Computed values

According to DFT (PBE), trigonal ordered CdSe<sub>0.75</sub>Te<sub>0.25</sub> (#156) (+2.4% biaxial strain in the (0001) plane, other dimensions held) has an elastic strain energy of 9.212 meV atom⁻¹ and an average in-plane stress (tensile positive) of 2.072 GPa. According to DFT (PBEsol), tetragonal Sn<sub>2</sub>GeC (#115) (+2% biaxial strain in the (001) plane) has an elastic strain energy of 5.460 meV atom⁻¹ and an average in-plane stress (tensile positive) of 2.185 GPa. According to PET-OMAD-S+D3(BJ) (machine-learned potential), rhombohedral InGaZnO<sub>4</sub> (#160) (-0.75% biaxial strain in the (0001) plane) has an elastic strain energy of 1.113 meV atom⁻¹ and an average in-plane stress (tensile positive) of -2.111 GPa. At the DFT (PBE) level, monoclinic ordered Cd<sub>0.6</sub>Hg<sub>0.2</sub>Mg<sub>0.1</sub>Zn<sub>0.1</sub>Te (#6) (+1% biaxial strain in the (001) plane) shows an elastic strain energy of 1.269 meV atom⁻¹ and an average in-plane stress (tensile positive) of 0.642 GPa. At the PBEsol+D3(BJ) level, cubic Mg<sub>3</sub>CTe (#221) (-0.8% biaxial strain in the (001) plane) shows an elastic strain energy of 1.181 meV atom⁻¹ and an average in-plane stress (tensile positive) of -1.394 GPa. At the MACE-MPA-0 (machine-learned potential) level, tetragonal Nb<sub>3</sub>ZrO<sub>8</sub> (#121) (-1.5% biaxial strain in the (110) plane) shows an elastic strain energy of -3.899 meV atom⁻¹ and an average in-plane stress (tensile positive) of -0.254 GPa. According to PET-OMAD-S (machine-learned potential), orthorhombic Hf<sub>2</sub>NbTa<sub>2</sub>C<sub>5</sub> (#44) (+1.5% shear strain between [100] and [001]) has an elastic strain energy of 1.950 meV atom⁻¹ and a shear stress of 3.651 GPa. At the PET-MAD-S 1.6 (machine-learned potential) level, tetragonal Ta<sub>5</sub>Ge<sub>3</sub> (#140) (+3.6% biaxial strain in the (001) plane) shows an elastic strain energy of 46.83 meV atom⁻¹ and an average in-plane stress (tensile positive) of 12.52 GPa.